Computed values

Compound, Case, Functional, Remark, log10 of the reactive sticking probability at 250 °C
bare (100) face of TiN, "reaction [I]* + Ru(EtCp)2 → EtCp* + [I]Ru(EtCp) (Ru(EtCp)2 = bis(ethylcyclopentadienyl)ruthenium) at a full inhibitor layer of iodoethane (bound by EtI → C2H5* + I*; 1.7 per nm²), in-plane cell area 1.78 nm², pressure of the gas 10 Pa", transition-state theory on optB88-vdW//r2SCAN+rVV10, not checked against measurements; no saddle was found; the products lie above the transition state; with estimated vibrations, -18.4